Simulation summary

When Cu substituting for Al at the asymmetric 31° grain boundary (-5 -3 4)/(-3 2 1) in θ-CuAl2 (minimum-energy configuration among those tested, 7.25 antisite atoms/nm²) is calculated with RPBE (remark: not checked against measurements; may depend on the cell's size), the segregation energy from a substitutional site in bulk CuAl2 (negative if bound) (mean per antisite atom) is -0.56 eV.